Calculated properties

ordered HfS₀.₅Se₁.₅, point defect Te(Se) (site 1 of 3) in a sheet, site fraction 1/18 / HSE06 / E_vac − E_CBM: 4.84 eV
Pb2Sn2S3Te in P-1, (100) surface, 6.9 Å film / HSE06 (remark: doubtful: the cells may differ in a second way, such as a distortion that only some of them made, so their differences needn't come from the stated change) / E_vac − E_CBM: 4.67 eV
ordered TlCl₀.₆Br₀.₄(010) surface in C2/m, film thickness 6.6 Å / PBEsol / E_vac − E_CBM: 2.86 eV
LiTlHgTe2 in C2/m, (001) surface, 9.1 Å film / N12 / E_vac − E_CBM: 3.11 eV
RbMnO₄(001) surface in Pnma, film thickness 7.6 Å / optPBE-vdW / E_vac − E_CBM: 5.30 eV
K2OsO2Cl4 in I4/mmm, (101) surface, 21.7 Å film / r2SCAN+SOC / E_vac − E_CBM: 4.40 eV
Al₃PAs₂(100) surface in Cmc2₁, film thickness 11.9 Å / HSE12 / E_vac − E_CBM: 3.57 eV
Li₂BaGeO₄(100) surface in I4̄2m, film thickness 5.4 Å / HISS+SOC / E_vac − E_CBM: 2.08 eV
CaSn₂Te₃(001) surface in Immm, film thickness 13.4 Å / HSE03 / E_vac − E_CBM: 4.47 eV
LiCrSe2 in R-3m, (11-20) surface, 7.3 Å film / r²SCAN / E_vac − E_CBM: 4.66 eV
CuAsTe3 in Cmc21, (110) surface, 12.4 Å film / r²SCAN / E_vac − E_CBM: 4.26 eV
Ga₂AlSb₃(101̄0) surface in P6₃mc, film thickness 7.5 Å / r²SCAN / E_vac − E_CBM: 3.99 eV
Bi2O2BrI, neutral I-on-Br antisite in a sheet, 24-atom cell / HSEsol (remark: doubtful) / E_vac − E_CBM: 4.80 eV
Cs₂MnBr₆, (111) surface slab, ~12 Å thick, indexed on the ordered crystal's axes / PBEsol / E_vac − E_CBM: 5.07 eV
AgCd₂AlS₄(100) surface in I4̄2m, film thickness 11.5 Å / LDA / E_vac − E_CBM: 5.23 eV
Cu₂GeS₂Se(010) surface in Imm2, film thickness 16.8 Å / r²SCAN / E_vac − E_CBM: 4.59 eV